Simulation summary

According to PBEsol ΔSCF on HSE06 geometries, a Si atom (bonded to 3 Si at 2.36 to 2.49 Å; 2.1 Å from the defect's centre; 8.6 Å into the Si from the interface) at a Si vacancy (charge 0; 7.6 Å into the Si from the interface) in a stack of SiO₂/Si(001) stack under +1.5% biaxial strain (tensile) (remark: atoms' shifts narrowly missed their lab check; one small model of the interface; the frozen core made Si's shifts 12% too large in test molecules) has a Si 2p binding energy minus its mean over interior atoms of the silicon without the defect of -0.02 eV, a ΔE_init(Si 2p) relative to the mean binding energy inside the defect-free Si of 0.45 eV and a final-state shift ΔEFS(Si 2p) from the mean line inside defect-free Si of -0.47 eV.
According to PBEsol ΔSCF on HSE06 geometries, a Si atom (bonded to 4 C at 1.87 to 1.92 Å; 2.9 Å from the defect's centre; 3.2 Å into the 4H-SiC from the interface at the Si face (0001) of 4H-SiC) at a regular C-C bond with added O (charge 0; 0.5 Å into the 4H-SiC from the interface at the Si face (0001) of 4H-SiC) in a stack of SiO₂/4H-SiC (polar faces, model 4) (remark: atoms' shifts narrowly missed their lab check; one small model of the interface; a bond of the stack has broken; the named bond stays whole, and another breaks; the frozen core made Si's shifts 12% too large in test molecules) has a Si 2p core-level shift relative to the same atom in the defect-free structure of 0.01 eV, an initial-state contribution to the Si 2p core-level shift relative to the same atom without the defect of 0.01 eV and a ΔEB^final(Si 2p), screening term only, vs. the same atom without the defect of 0.00 eV.
At the r2SCAN ΔSCF on HSE06 geometries level, a Si atom (bonded to 1 F at 1.57 Å and 3 O at 1.61 to 1.67 Å; bonded to the added F; 1.4 Å into the amorphous SiO2 from the interface) at an O vacancy with added 2 F (charge 0; 0.1 Å into the amorphous SiO2 from the interface) in a stack of m-phase HfO₂(001) on an amorphous SiO₂ layer (remark: atoms' shifts narrowly missed their lab check; one small model of the interface; atoms move off their sites; the frozen core made Si's shifts 12% too large in test molecules) shows a Si 2p binding energy shift relative to the average inside the defect-free amorphous SiO₂ of 0.31 eV.